Simulation summary

Task: estimate the HSE result for Na₂CdSiS₃Te (Cm).
Answer: lowest Γ-point phonon frequency excluding acoustic modes (imaginary reported as negative) 54.62 cm⁻¹

Q: What does rVV10 give for 2H-tin(IV) sulfide (shear strain of +0.75% between the [0001] and [112̄0] directions)?
A: The lowest Γ-point phonon frequency excluding acoustic modes (imaginary reported as negative) is 182.1 cm⁻¹.

Q: What does GGA-PBEsol give for CaCuO2 (P4/mmm) (+1.5% uniaxial strain along [110], other dimensions held)?
A: The lowest Γ-point phonon frequency excluding acoustic modes (imaginary reported as negative) is 114.0 cm⁻¹.

Task: estimate the r²SCAN result for Ruddlesden-Popper Sr₃Fe₂O₆ (I4/mmm) (shear strain of +4.5% between the [001] and [110] directions) (remark: not the ground state).
Answer: lowest Γ-point phonon frequency excluding acoustic modes (imaginary reported as negative) 85.51 cm⁻¹

Task: estimate the HSE12s result for LaAu₂Al (R3̄m).
Answer: lowest Γ-point phonon frequency excluding acoustic modes (imaginary reported as negative) 79.44 cm⁻¹

Task: estimate the GGA-PBEsol result for V₃Ta₂NbC₆ (P3̄m1).
Answer: lowest Γ-point phonon frequency excluding acoustic modes (imaginary reported as negative) 85.60 cm⁻¹, ab-plane electron-phonon resistivity at 300 K 32.27 uOhm cm, phonon contribution to the c-axis resistivity at 300 K 38.36 uOhm cm, total EPC strength λ 0.771 and electronic MFP λe (T = 300 K) 3.422 nm

Q: What does PET-OMat-S (machine-learned potential) give for LaPdTe (P6̄m2)?
A: The lowest Γ-point phonon frequency excluding acoustic modes (imaginary reported as negative) is 28.39 cm⁻¹.

Q: What does DFT-LDA give for RaAuTeF (P4/nmm)?
A: The lowest Γ-point phonon frequency excluding acoustic modes (imaginary reported as negative) is -52.76 cm⁻¹.